Compound; Symmetry; Theory; Atomic volume [Å³/atom]
indium tantalum fluoride (InTaF₃); P2₁/c; r2SCAN; 18